Crystal  Space group  Case  Theory  Remark  Result
(2×1)-reconstructed Si(100) surface with each dimer bearing one H and one OH, the latter always on the same side of the row, and then 3.4 × 10¹⁴ cm⁻² of Cl put in place of OH  -  recoil ejection of SiCl from the surface, SiCl group with 3 Si–Si bonds to the solid and its Si at 1.95 Å below the outermost atom, launched as a whole with 10.19 eV along the outward normal, 1.18 nm² surface cell, T = 0 K, single trajectory  r²SCAN molecular dynamics  -  maximum atomic displacement in the slab as the SiCl clears the surface 1.04 Å
C_Co in CoSi2(110) (Co/Si-terminated, site depth 1.9 Å)  -  -  rev-vdW-DF2  this method missed its lab check on pure metals  substitution energy with C referenced to gas-phase CH4 minus 2 H2 and Co to ferromagnetic bulk Co 3.76 eV; segregation energy ΔE_seg referenced to a like site 3.8 Å beneath the surface (negative values favour this site) -0.39 eV
Ni2La2I  No. 187  DFT-r2SCAN optimised crystal structure  LAK  without dispersion, so weakly bound layers or chains may lie too far apart  ρ₀λ product along a (constant mean free path approximation) 17.0 ×10⁻¹⁶ Ω m²; ρλ along the c axis at constant λ 56.3 ×10⁻¹⁶ Ω m²; ρ0λ from the directionally averaged conductivity in the constant-mean-free-path approximation 22.1 ×10⁻¹⁶ Ω m²
a-GaZnO (Ga:Zn = 5:1)  -  O atom (neighbours Ga at 1.87 Å (which has 4 O), Ga at 1.88 Å (3 O), Zn at 2.08 Å (4 O), Zn at 2.23 Å (5 O); 3.48 Å from the defect) at an O vacancy holding one H (charge 0; as H on metal; the missing O was bonded to 3 Ga; nearest metals Ga at 1.7 Å, Ga at 2.2 Å, Ga at 2.4 Å, Ga at 3.1 Å and Zn at 3.5 Å)  LAK on r²SCAN geometries  a learned potential made the glass; this form is never the stable one in HSE06  local s spin magnetization inside the PAW sphere 0.010 electrons; l = 1 projected spin population in the atom's PAW augmentation sphere 0.058 electrons
wurtzite-type AlN with beryllium substituted on 25% and titanium on 25% of the cation sites  -  zero stress, one Al24Be12Ti12N48 special quasirandom structure (SQS)  r²SCAN+rVV10  -  volume per cation 20.16 Å^3; lattice constant ratio (c/a) 1.531; mean internal coordinate u 0.3940
gaseous SiCl2(NMe2)2  -  name: dichlorobis(dimethylamino)silane  binary-encounter-Bethe (BEB) theory on Hartree-Fock orbitals with an ωB97M-V threshold  not checked against measurements  Maxwellian-averaged ionization rate coefficient at an electron temperature of 2 eV 6e-16 m³/s; Maxwellian-averaged ionization rate coefficient at an electron temperature of 3 eV 4.5e-15 m³/s; Maxwellian-averaged ionization rate coefficient at an electron temperature of 5 eV 2.9e-14 m³/s; Maxwellian-averaged ionization rate coefficient at an electron temperature of 10 eV 1.6e-13 m³/s
bare TiN(100)  -  reaction Mo(PhEt)2 → C16H19Mo* + H* (by C-H scission, on the surface's metal atoms; Mo(PhEt)2 = bis(ethylbenzene)molybdenum) at a full inhibitor layer of butanethiol (bound by BuSH → C4H9S* + ½ H2; 5.6 per nm²), 1.78 nm² cell, gas at 10 Pa  transition-state theory on optB88-vdW//r²SCAN+rVV10  not checked against measurements; from a constrained structure, not a true saddle; its electronic state is in doubt; the inhibitors move aside, over an unknown barrier; the reference layer relaxed to a lower form; with estimated vibrations  Arrhenius activation energy referenced to the adsorbed state at 250 °C 4.42 eV; log10 of the rate constant from the adsorbed state in s⁻¹ at 250 °C -29.8
wurtzite GaN with Zn on 33.3% of the cation sites and Nb on 16.7% of the cation sites  -  stress-free, one quasi-random Ga24Zn16Nb8N48 cell  DFT-PBEsol  not checked against measurements  √(C33^D/ρ) 6.51 km s⁻¹
vacant O site near the boundary between non-crystalline Al2O3 and non-crystalline InGaZnO4  -  0.4 Å into the amorphous Al2O3 from interface 2, total charge 0, reaction: the O vacancy + H2 → 2 H on its cations  r²SCAN+rVV10  one path at one site in one model; the H2 is bound to the site; the start is hardly a minimum; not checked against measurements  relative energy of the initial state (zero: separated neutral site and H2 gas molecule) 1.19 eV
tetragonal HfO2:Sc,Nb (P42/nmc, 3.12% Sc and 3.12% Nb relative to all cations)  -  zero stress, one Hf30ScNbO64 special quasirandom structure (SQS)  DFT-HSE06  not checked against measurements; the tetragonal cell is distorted, and is tetragonal only on average  pseudocubic short-axis length 5.065 Å; middle pseudocubic lattice parameter 5.093 Å; largest of the three pseudocubic cell lengths 5.230 Å
Ga2O3 in the amorphous state  -  nearest metal to an H on metal at an O vacancy holding two H (charge +2)  LAK on r²SCAN geometries  such values missed their lab check; a learned potential made the glass  site-averaged magnitude of the ⁷¹Ga NMR quadrupolar coupling C_Q (4 such Ga sites) 17.1 MHz; smallest absolute ⁷¹Ga NQCC (C_Q) across 4 sites where that atom is Ga 11.6 MHz; upper end of the range of unsigned ⁷¹Ga quadrupole couplings C_Q at 4 such gallium sites 27.7 MHz; 1σ width of the distribution of ⁷¹Ga quadrupolar coupling magnitudes C_Q over 4 sites where that atom is gallium 7.3 MHz
wz-AlN containing compensating V_cation (2.08% of cation sites) and V_N (2.08% of N sites)  -  stress-free Al47N47 supercell, coherent polarization reversal via the layered hexagonal structure  DFT-PBEsol  not checked against measurements  energy barrier for polarization reversal 145.7 meV per formula unit; energy of the switched state relative to the initial state, with the dopant sites unchanged -0.1 meV per formula unit
H/Si0.5Ge0.5(100)-(2×1) at a coverage of one H on each dimer atom  -  etch step (*GeH)(*Si)2SiF + HF(g) + H2O(g) → (*GeH)(*Si)SiF2 + *SiH + H2O(g) (HF breaking the Si-Si back bond, with H2O as the proton's relay), initial d(Si–F) = 1.62 Å, d(Si–Si) = 2.35 and 2.36 Å, d(Si–Ge) = 2.46 Å at the reacting Si, 2.36 Å bond cleaved, 1.22 nm² supercell  HSE06-D3(BJ)//r²SCAN+rVV10  r2SCAN+rVV10 missed its lab check on barriers; one random arrangement of the alloy  activation energy from the adsorbed state 1.26 eV; ΔE‡ measured from the separated reactants 0.43 eV; transition-state energy relative to the adsorbed products 1.49 eV
gas-phase dissociative ionization e⁻ + SiMeCl2 → SiCl2⁺ + CH3 + 2 e⁻  -  -  PBE0-D3(BJ)//ωB97X-D3(BJ)  not checked against measurements  thermochemical reaction threshold ΔE(0 K) 11.62 eV
Li2Pd3B  P4332  r2SCAN structure  r²SCAN + spin-orbit coupling + Boltzmann transport with a constant mean free path  the same calculation in r2SCAN missed its lab check  295 K Hall concentration (unsigned, from the mean Hall coefficient) 0.971 ×10²² cm⁻³; Hall mobility per nm of mean free path at 295 K 2.76 cm2/V·s
the aqueous cleavage of the Si-N bond of Si(SiH3)(NH2)2-NHSiH3 (a cluster model of silicon-rich nitride) by HF with H3O⁺  -  3 further explicit waters, etchant at 1 mol/L, its parts already together, associative path  LC-ωPBE-D3(BJ)/SMD//B3LYP-D4  this method missed its lab check; probably overstates the barrier, as another protonated group would leave first; ωB97M-V's Si-N barriers are far below those from measured etch rates  effective activation Gibbs energy at 25 °C (maximum rise above the lowest preceding minimum, reactants included) 30.6 kJ/mol; log10 of the reaction rate per bond in 1/s from the Eyring equation at 25 °C with the preassociated etchant complex at 1 M 7.4
hexagonal GaN  -  nearest-neighbor Ge_Ga–v_N pair, minimum-energy configuration at every charge state  DD-r²SCAN  not checked against measurements  lowest principal elastic dipole moment at charge 0 (positive sign: defect expands the lattice) -9.5 eV; intermediate eigenvalue of the elastic dipole tensor in charge state 0 (positive for lattice expansion) -9.5 eV; largest principal value of the elastic dipole tensor in charge state 0 (positive for lattice expansion) 14.6 eV
NiO(acac)(ads) → NiO(ads) + acac(ads) on Ni(111)  -  acac: acetylacetonate  optB88-vdW//rev-vdW-DF2  this method puts whole depositions too far uphill  reaction energy with each species adsorbed separately 0.71 eV
gas-phase reaction SiBr(OMe)3 → Si(OMe)3 + Br  -  -  a collision-limit estimate on CCSD(T)//PBE0-D3(BJ)  not checked against measurements  common logarithm of an upper bound on the high-pressure-limit rate constant in s⁻¹ at 200 °C -30.2; common logarithm of an upper bound on the high-pressure-limit rate constant in s⁻¹ at 300 °C -22.0; common logarithm of an upper bound on the high-pressure-limit rate constant in s⁻¹ at 400 °C -16.2
Mo native oxide, modeled as a-MoO3 with 4.1 OH/nm²  -  tricarbonyl(1,3-cyclohexadiene)ruthenium adsorbed, lateral cell area 1.46 nm², under 10 Pa of gas  transition-state theory on r²SCAN+rVV10  not checked against measurements; an electron probably moves on adsorption; one patch of a glass that a learned potential made  common logarithm of the fraction of sites occupied by the intact molecule at equilibrium at 250 °C, disregarding reactions -5.4
the gas-phase abstraction Rh(cod)Cp + CH3 → Rh(cyclo[CH2CH2CHCHCH2CHCHCH])Cp + CH4  -  cod: 1,5-cyclooctadiene  transition-state theory with Eckart tunneling on r²SCAN-D4//ωB97X-D3(BJ)  not checked against measurements  base-10 logarithm of the limiting high-pressure rate constant k∞ in cm³ molecule⁻¹ s⁻¹ at 100 °C -15.0; base-10 logarithm of the limiting high-pressure rate constant k∞ in cm³ molecule⁻¹ s⁻¹ at 200 °C -14.7; base-10 logarithm of the limiting high-pressure rate constant k∞ in cm³ molecule⁻¹ s⁻¹ at 300 °C -14.4; base-10 logarithm of the limiting high-pressure rate constant k∞ in cm³ molecule⁻¹ s⁻¹ at 400 °C -14.2
TiC  No. 225  randomly distributed C vacancies, 2.9 defects per 100 lattice sites, i.e. 6% of the C sublattice  DFT-PBEsol  -  DOS at EF 0.17 states/(eV atom)
H_i near the a-HfO2/a-InGa3Zn2O8 interface  -  distance to interface 2 = 0.6 Å, in a-InGa3Zn2O8, CN(O) = 1 at q = +1, CN(Ga) = 1 and CN(Hf) = 1 at q = -1  DFT-r2SCAN  one site in one model; shallow levels aren't counted  lowest-formation-energy charge state across the whole amorphous InGa3Zn2O8 band gap 1 e
sapphire (Al2O3)  -  nearest-neighbor C_Al–O_i pair, charge -1, C1 symmetry, atom: the defect's O, with 1 C as neighbours  DFT-r2SCAN  -  highest single-atom vibrational wavenumber with all other atoms frozen 1355 cm-1; second-highest vibrational wavenumber from the single-atom partial Hessian (all other atoms frozen) 545 cm-1; Einstein wavenumber along the softest principal axis (all other atoms fixed) 425 cm-1
a-TiO2 with a surface OH coverage of 4.1 per nm²  -  reaction O-H* + HfCl4 → O-HfCl3* + HCl at a full inhibitor layer of acetylacetone (enol) (bound by Hacac + OH* → C5H7O2* + H2O; 2.0 per nm²), supercell area of 1.46 nm²  HSE06-D3(BJ)//r²SCAN+rVV10  not checked against measurements; one patch of a glass that a learned potential made  transition-state energy referenced to the reactants at infinite separation -1.44 eV; activation barrier from the adsorbed state 0.74 eV; ΔETS, inhibited minus uninhibited surface, each at its best site 0.23 eV; reaction energy to the adsorbed products, relative to the separated reactants -1.77 eV; reaction energy from the separated reactants to the separated products -1.29 eV
underdense amorphous InGaZnO4 of density 5.24 g/cm³  -  O atom (bonded to 1 In, 1 Ga and 1 Zn; to 1 In and 2 Ga without the defect; 2.10 Å from the defect) at an O vacancy holding one H (charge +1; as H on metal; the missing O was bonded to 1 Ga and 2 Zn; nearest metals Ga at 1.6 Å, Zn at 2.0 Å, Zn at 2.1 Å, Zn at 3.4 Å and Ga at 3.6 Å)  DFT-r2SCAN  not checked against measurements; a learned potential made the glass; without the cell's charged background, about 0.2 eV higher per unit of positive charge; with the core hole its sign may differ  O 1s XPS binding energy shift (initial-state approximation) referenced to the mean of all O sites in the defect-free film -0.35 eV; ΔEB(O 1s, initial state) with respect to the same site in the defect-free cell 0.23 eV
Hf0.5Zr0.5O2 in the tetragonal P42/nmc structure with Fe replacing 12.5% of the cations, charge-balanced by vacancies on 3.12% of the O sites  -  zero stress, one Hf14Zr14Fe4O62 special quasirandom structure (SQS)  DFT-HSE06  not checked against measurements; the tetragonal cell is distorted, and is tetragonal only on average  theoretical energy gap (counting any defect levels) 3.7 eV
amorphous HfO2 with 6.7 OH per nm²  -  reaction O-[C3H9Si]* + Hf(MeCp)2Me2 → O-Hf(MeCp)2Me* + [C3H9Si]Me (Hf(MeCp)2Me2 = dimethylbis(methylcyclopentadienyl)hafnium) at a full inhibitor layer of (dimethylamino)trimethylsilane (bound by SiMe3(NMe2) + H* → SiC3H9* + C2H7N; 2.5 per nm²), less one molecule per cell,, 1.19 nm² cell  r²SCAN+rVV10  an unconfirmed saddle; one patch of a glass that a learned potential made  length of the reacting Si–C bond in the transition-state structure 2.45 Å; length of the reacting Hf–O bond in the transition-state structure 2.37 Å; length of the reacting Si–O bond in the transition-state structure 1.75 Å; length of the reacting Hf–C bond in the transition-state structure 2.42 Å
gas-phase dissociative electron attachment e⁻ + dmae → (CH3)2NCH2CH2 + O⁻  -  parent molecule: 2-dimethylaminoethoxyl radical  CCSD(T)//ωB97X-D3(BJ)  not checked against measurements  thermochemical reaction threshold ΔE(0 K) 2.51 eV
decomposition of surface-bound NH3 to surface-bound NH2 and H on Ru(10-15) with 8.9 coadsorbed O atoms per nm²  -  A = 1.35 nm²  optB88-vdW//rev-vdW-DF2  the same calculation in rev-vdW-DF2 missed its lab check on clean surfaces' barriers; the barrier may be too high, as the path starts above the reactants' lowest state; the layer rearranges into a higher form than its reference, and a lower one may exist; the search may have missed a lower arrangement of the layer; any barrier to entering the layer is left out  transition-state energy referenced to the vapour-phase reactant 0.07 eV
gas-phase dissociation GeEt3Cl⁻ → GeEt3⁻ + Cl  -  -  ωB97M-V//ωB97X-D3(BJ)  not checked against measurements; the ion is at best metastable; a dipole-bound anion wouldn't show in this basis  fragmentation energy at 0 K 2.90 eV
a-SiO2 with a surface OH coverage of 4.1 per nm²  -  reaction [C2H3O2]* + Ru(PhEt)(Et-chd) → [C2H3O2]Ru(PhEt)* + Et-chd (Ru(PhEt)(Et-chd) = (1-ethyl-1,4-cyclohexadiene)(ethylbenzene)ruthenium) at a full inhibitor layer of acetic acid (bound by AcOH + OH* → C2H3O2* + H2O; 3.4 per nm²), less one molecule per cell,, lateral cell area 1.45 nm², under 10 Pa of gas  transition-state theory on HSE06-D3(BJ)//r²SCAN+rVV10  not checked against measurements; crowded by its periodic images; from a constrained structure, not a true saddle; one patch of a glass that a learned potential made; the products lie above the transition state; the slab has a lower form; with estimated vibrations  log10 of the rate constant from the adsorbed state in s⁻¹ at 250 °C -12.9